Calculated properties

compound  space group  case  functional  remark  A_iso(¹⁷⁷Hf) [MHz]  dipolar ¹⁷⁷Hf hyperfine coupling constant T (A∥ = a_iso + 2T) [MHz]
monoclinic HfO2  P2_1/c  (Nb(Hf)–Al(Hf)) defect complex, charge +1, spin 1/2, about C1 symmetry, nucleus: Hf with 7 O at 2.03 to 2.32 Å, 2.32 Å from the atom with the most spin  DD-PBE0 on HSE06 geometries  a lower, rearranged state exists; the isotropic part lacks core polarization  -13.6  -0.74